r²SCAN+rVV10 gives SiMe3(NMe2) adsorbed on hydroxylated monoclinic HfO2(-111), with 2.3 terminal OH and 2.3 bridging OH per nm² (0.76 intact molecules per nm²) a shortest bond from adsorbate N to surface Hf of 2.52 angstrom, a largest-magnitude change in Si-N bond length on adsorption (signed) of 0.100 angstrom and a largest-magnitude change in C-N bond length on adsorption (signed) of 0.044 angstrom.